First-principles data

When Sr$_{3}$ReO$_{6}$ (I4/m, No. 87) is calculated with DFT-PBEsol, the magnetization M is 0.09 Bohr magnetons per atom. When a neutral Ag-on-Cu antisite defect (site 1 of 3) in CaAg$_{2}$Cu$_{9}$ (C2/m, No. 12) (36-atom cell, from the pure elements) is calculated with BEEF-vdW (remark: doubtful: it includes the strain energy of another functional's geometry), the energy of formation is 0.75 eV. We ran rVV10 on a 2D sheet of Ag$_{2}$HfCl$_{6}$ (P$\bar{3}$1m, No. 162) (4 layers) and found that its E$_{vac}$ − E$_{VBM}$ is 6.96 eV. We ran DFT-HSE06 on Al$_{5}$As$_{3}$Sb$_{2}$(010) (Cm, No. 8) (8.3 Å film) and found that its computed E$_{g}$ (direct) is 1.803 eV.